## the gas-phase dissociative ionization e⁻ + CuCp(C2Me2) → CuCp + MeC≡CMe⁺ + 2 e⁻, C2Me2: 2-butyne
r2SCAN-D4//ωB97X-D3(BJ) results
remark: not checked against measurements
thermochemical threshold Eth(0 K): 11.12 eV

## the gas-phase ion-pair formation e⁻ + HfCl2(OMe)2 → HfCl(OMe)2⁺ + Cl⁻ + e⁻
PBE0-D3(BJ)//ωB97X-D3(BJ) results
remark: not checked against measurements
thermochemical threshold Eth(0 K): 8.27 eV

## gas-phase dissociative ionization e⁻ + SiH2(OMe2) → SiH(OMe2) + H⁺ + 2 e⁻
r2SCAN-D4//ωB97X-D3(BJ) results
remark: not checked against measurements
thermochemical threshold Eth(0 K): 16.77 eV

## gas-phase dissociative electron attachment e⁻ + TiCl3(StBu) → TiCl3⁻ + StBu
PBE0-D3(BJ)//ωB97X-D3(BJ) results
remark: not checked against measurements
thermochemical threshold Eth(0 K): 0.67 eV

## gas-phase ion-pair dissociation e⁻ + MoH2Cl4 → MoH2Cl3⁺ (rearranged) + Cl⁻ + e⁻
CCSD(T)//ωB97X-D3(BJ) results
remark: not checked against measurements; some of this molecule's thresholds have a large triples correction; the neutral has a lower form
thermochemical threshold Eth(0 K): 6.89 eV

## the gas-phase ion-pair formation e⁻ + WCl3(OH) → WCl2(OH)⁺ + Cl⁻ + e⁻
CCSD(T)//ωB97X-D3(BJ) results
remark: not checked against measurements; a ground state's spin is unsure
thermochemical threshold Eth(0 K): 7.85 eV

## gas-phase ion-pair formation e⁻ + SiMe2(nBu) → SiMe2⁻ + nBu⁺ (rearranged) + e⁻
r2SCAN-D4//ωB97X-D3(BJ) results
remark: not checked against measurements
thermochemical threshold Eth(0 K): 9.07 eV

## electron-attachment-induced fragmentation of vapor-phase GaCl2(PH3) into GaCl(PH3)⁻ and neutral Cl
PBE0-D3(BJ)//ωB97X-D3(BJ) results
remark: not checked against measurements
thermochemical threshold Eth(0 K): 2.17 eV